Computed values

amorphous InGaZnO4 with 6.9 OH per nm², surface O atom (bonded to H and Ga, and to Hf of the adsorbate; 0.7 Å below the adsorbate-free surface's top heavy atom) beside intact adsorbed HfCl4, coverage 0.86 per nm² by PBEsol ΔSCF on r2SCAN+rVV10 geometries (remark: its lab check passed, but had no case like this; one small patch, and a learned potential made the glass; the surface is metastable, as it has a lower form; a bond of the surface opens) → core-level O 1s binding energy (from the vacuum level of the adsorbate-free surface, calibrated to one measured line) 536.76 eV, core-level O 1s binding-energy shift (relative to the substrate's own line) 2.11 eV